At the LAK on r2SCAN geometries level, a Zn atom (neighbours O at 1.91, 1.95 and 2.01 Å; nearest metal Zn at 2.84 Å; 1.88 Å from the defect) at an O vacancy with one H 2.8 Å away (charge 0; as H on metal; the missing O was bonded to 1 Ga and 3 Zn; the metals nearest to the vacant site are Zn at 1.9 Å, In at 2.2 Å, Zn at 2.6 Å, Zn at 2.7 Å and Zn at 3.1 Å) in amorphous InGaZnO4 (cooled at 3 K/ps) (remark: not checked against measurements; a learned potential made the glass; it may ionize in a larger cell; the isotropic part lacks core polarization; this form is never the stable one in HSE06) shows a ⁶⁷Zn isotropic hyperfine parameter A_iso of 241 MHz, a principal ⁶⁷Zn HFCC (smallest in magnitude) of 233 MHz, a zinc-67 principal hyperfine parameter A of intermediate magnitude of 234 MHz and a principal ⁶⁷Zn HFCC (largest in magnitude) of 257 MHz.
At the r2SCAN meta-GGA level, a Zn atom (neighbours O at 2.07, 2.08, 2.08 and 2.20 Å; H at 1.83 Å; nearest metal Zn at 3.10 Å; 1.72 Å from the defect) at an O vacancy holding one H (charge 0; as H on metal; the missing O was bonded to 2 Ga and 1 Zn; nearest metals Zn at 1.7 Å, Ga at 2.1 Å, Ga at 2.5 Å, Ga at 3.0 Å and Ga at 3.2 Å) in a-GaZnO (Ga:Zn = 2:1) (remark: not checked against measurements; a learned potential made the glass; it may ionize in a larger cell; the isotropic part lacks core polarization; this form is never the stable one in HSE06) shows a ⁶⁷Zn isotropic hyperfine parameter A_iso of 102 MHz, a principal ⁶⁷Zn HFCC (smallest in magnitude) of 99.0 MHz, a zinc-67 principal hyperfine parameter A of intermediate magnitude of 100 MHz and a principal ⁶⁷Zn HFCC (largest in magnitude) of 108 MHz.
According to LAK on r2SCAN geometries, a Zn atom (neighbours O at 1.95, 1.97, 2.04 and 2.05 Å; nearest metal Zn at 2.84 Å; 6.15 Å from the defect) at an O vacancy holding one H (charge 0; as H on metal; the missing O was bonded to 1 In and 2 Zn; nearest metals Zn at 1.8 Å, Zn at 1.9 Å, In at 2.5 Å, Zn at 2.8 Å and In at 3.0 Å) in amorphous In-Ga-Zn oxide (In:Ga:Zn = 1:1:4) (remark: not checked against measurements; a learned potential made the glass; the isotropic part lacks core polarization; this form is never the stable one in HSE06) has a ⁶⁷Zn isotropic hyperfine parameter A_iso of 7.3 MHz, a principal ⁶⁷Zn HFCC (smallest in magnitude) of 6.6 MHz, a zinc-67 principal hyperfine parameter A of intermediate magnitude of 6.7 MHz and a principal ⁶⁷Zn HFCC (largest in magnitude) of 8.5 MHz.
According to LAK on r2SCAN geometries, a Zn atom (neighbours O at 1.88, 1.88 and 1.90 Å; nearest metal Zn at 2.80 Å; 1.69 Å from the defect) at an O vacancy with one H 4.0 Å away (charge 0; as H on metal; the missing O was bonded to 1 Ga and 3 Zn; the metals nearest to the vacant site are Zn at 1.6 Å, Zn at 1.7 Å, Zn at 1.8 Å, Zn at 3.5 Å and Zn at 3.5 Å) in amorphous In-Ga-Zn oxide (In:Ga:Zn = 1:3:6) (remark: not checked against measurements; a learned potential made the glass; the isotropic part lacks core polarization; this form is never the stable one in HSE06) has a ⁶⁷Zn isotropic hyperfine parameter A_iso of -20.1 MHz, a principal ⁶⁷Zn HFCC (smallest in magnitude) of -13.1 MHz, a zinc-67 principal hyperfine parameter A of intermediate magnitude of -22.3 MHz and a principal ⁶⁷Zn HFCC (largest in magnitude) of -24.8 MHz.
According to HSE06 on r2SCAN geometries, a Zn atom (neighbours O at 1.97, 1.97, 1.99 and 2.04 Å; nearest metal Zn at 2.93 Å; 4.66 Å from the defect) at an O vacancy with one H 2.1 Å away (charge 0; as H on metal; the missing O was bonded to 4 Zn; the metals nearest to the vacant site are Zn at 1.9 Å, Zn at 2.0 Å, Zn at 2.1 Å, Zn at 2.4 Å and Zn at 2.7 Å) in a-InZnO (In:Zn = 1:5) (remark: not checked against measurements; a learned potential made the glass; it may ionize in a larger cell; the isotropic part lacks core polarization; this form is never the stable one in HSE06) has a ⁶⁷Zn isotropic hyperfine parameter A_iso of 15.9 MHz, a principal ⁶⁷Zn HFCC (smallest in magnitude) of 15.5 MHz, a zinc-67 principal hyperfine parameter A of intermediate magnitude of 15.6 MHz and a principal ⁶⁷Zn HFCC (largest in magnitude) of 16.5 MHz.